First-principles data

Calculations on a shorted capacitor of polar (Pca21) Hf0.5Zr0.5O2 (111) between Ir(111) electrodes (6 cation planes thick, ordered alloy, fcc Ir strained to fit the film, abrupt single-domain model, polarization counted from cubic fluorite, polarized from bottom to top, with one O vacancy in the outermost layer at the top interface, one per 45 Å², neutral cell) with r²SCAN+rVV10 (remark: not checked against measurements) yield a distance from the vacancy to the nearest Zr atom after relaxation of 2.24 Å, a distance from the vacancy to the nearest O atom after relaxation of 2.36 Å, a distance from the vacancy to the nearest Ir atom after relaxation of 1.63 Å and a distance from the vacancy to the nearest Hf atom after relaxation of 2.09 Å. With r²SCAN+rVV10, we obtain for a shorted capacitor of polar (Pca21) ZrO2 (001) between RhAl(110) electrodes (8 cation planes thick, CsCl-type RhAl strained to fit the film, abrupt single-domain model, polarization counted from cubic fluorite, polarized from bottom to top, with one O moved from the film's outermost layer into the electrode at the top interface, one per 80 Å², neutral cell) (remark: not checked against measurements; an electrode reconstructed; the defect may be spread over several sites) a distance from the vacancy to the nearest Zr atom after relaxation of 1.85 Å, a distance from the vacancy to the nearest Rh atom after relaxation of 1.81 Å, a distance from the vacancy to the nearest O atom after relaxation of 2.45 Å, a distance from the vacancy to the nearest Al atom after relaxation of 2.09 Å, a post-relaxation distance between the moved O and the closest Rh of 2.17 Å and a distance from the moved O to the nearest O (after relaxation) of 2.98 Å.